Computed values

Crystal, Space group, Functional, Remark, Formation energy from the elements [eV per atom], lab value
Pb2H7NS, Cc, r²SCAN+rVV10+SOC, doubtful: it includes the strain energy of another functional's geometry, -0.05, -
stannite-type ZnCu2SiTe4, -, LDA, -, 0.00, -
Sn3Co2, P-4c2, MACE-MPA-0 (machine-learned potential), -, 0.03, -
Cr2N, P42/mnm, HSE06, doubtful: it includes the strain energy of another functional's geometry, 0.49, Cr2N (P-31m): formation enthalpy -25.6 kcal/mol (298 K)
Li4Sr2Ba, Immm, PET-OMat-S (machine-learned potential), -, 0.05, -
Ru7Ni3, C2/m, HSE06, doubtful: it includes the strain energy of another functional's geometry, 0.27, -
CdMn2SSe2, Imm2, PBEsol, not the ground state, -0.36, -
AuMgBa, P-62m, PBEsol, -, -0.53, -